According to r²SCAN+U, CrMn$_2$K$_2$O$_6$ (C2) has a hole effective mass at 4° from [10$\bar{1}$] of 2.2 m_e, a hole effective mass at 8° from [101] of 19 m_e and a hole mass along the b-axis of 24 m_e.

At the r²SCAN+U+rVV10 level, VRb$_2$Cl$_5$ (Fmm2) shows a hole mass along the b-axis of 5.8 m_e and a hole effective mass along the c axis of 10 m_e.

According to r²SCAN+rVV10, Li$_2$CsBr$_3$ (Pbcn) has a hole mass along the b-axis of 0.74 m_e and a hole effective mass along the c axis of 5.0 m_e.

According to r2SCAN, MnCdPoO$_6$ (P$\bar{3}$1c) has an in-plane (ab) hole effective mass of 4.5 m_e and a hole effective mass along the c axis of 3.1 m_e.

At the r2SCAN level, Ag$_2$AcBS$_4$ (I222) shows a hole mass along the b-axis of 0.39 m_e, a m$_h$* (∥ a) of 0.44 m_e and a hole effective mass along the c axis of 0.73 m_e.

According to r²SCAN+U, SnMn$_2$O$_4$ (Pbam) has a hole effective mass along the c axis of 1.1 m_e and a m$_h$* (∥ a) of 1.5 m_e.

According to r²SCAN+rVV10, C$_{12}$H$_{20}$MgN$_2$ (P$\bar{1}$) has a hole effective mass at 24° from [1$\bar{1}$1] of 6.6 m_e and a hole effective mass at 20° from [1$\bar{1}$$\bar{1}$] of 16 m_e.

At the r²SCAN+rVV10 level, PbBaSe$_2$ (Pmm2) shows a hole mass along the b-axis of 0.37 m_e, a hole effective mass along the c axis of 0.46 m_e and a m$_h$* (∥ a) of 0.56 m_e.